First-principles data

- SrNi5P3 (Cmcm): r2SCAN modulus of rigidity (G) 77 GPa, modulus of elasticity 198 GPa
- Ni7Fe10O24 (C2/m, monoclinic): r2SCAN modulus of rigidity (G) 60 GPa, modulus of elasticity 162 GPa
- Na4Mg4Pb3 (C2/m): r2SCAN modulus of rigidity (G) 16 GPa, modulus of elasticity 40 GPa
- NiAs-type IrSn: r2SCAN modulus of rigidity (G) 63 GPa, modulus of elasticity 169 GPa
- MnAlF7 (Imma, orthorhombic): r2SCAN modulus of rigidity (G) 35 GPa, modulus of elasticity 84 GPa
- BaIn2Ge2As2 (P-3m1, trigonal): r2SCAN+rVV10 modulus of rigidity (G) 36 GPa, modulus of elasticity 88 GPa
- SiF4 (I-43m, cubic): r2SCAN modulus of rigidity (G) 4 GPa, modulus of elasticity 10 GPa
- Mn2Ni4Al3 (I4/mmm): r2SCAN modulus of rigidity (G) 66 GPa, modulus of elasticity 171 GPa
- TaMn4Al4Si6 (I4/mmm, tetragonal): r2SCAN modulus of rigidity (G) 145 GPa, modulus of elasticity 346 GPa
- U4Co4GaAl (Pmmm, orthorhombic): r2SCAN modulus of rigidity (G) 33 GPa, modulus of elasticity 92 GPa
- Ca2SnS4 (Fd-3m): r2SCAN+rVV10 modulus of rigidity (G) 26 GPa, modulus of elasticity 67 GPa
- Co3Pd2O7 (P3): r2SCAN modulus of rigidity (G) 97 GPa, modulus of elasticity 254 GPa